[DFT-r2SCAN] WRh2Pt in I4/mmm: interband imaginary permittivity ε″ at 0.5 eV = 111, interband imaginary permittivity ε″ at 0.75 eV = 54, interband imaginary permittivity ε″ at 1 eV = 45, interband imaginary permittivity ε″ at 1.25 eV = 35, interband imaginary permittivity ε″ at 1.5 eV = 35, interband imaginary permittivity ε″ at 2 eV = 40
[DFT-r2SCAN] NbReSi in Ima2: interband imaginary permittivity ε″ at 3 eV = 25, interband imaginary permittivity ε″ at 5 eV = 12
[DFT-r2SCAN] Ni6RhPt in P4/mmm: interband imaginary permittivity ε″ at 3 eV = 11, interband imaginary permittivity ε″ at 5 eV = 4.9
[DFT-r2SCAN] Fe5Co2 in #166: interband imaginary permittivity ε″ at 3 eV = 17, interband imaginary permittivity ε″ at 5 eV = 5.3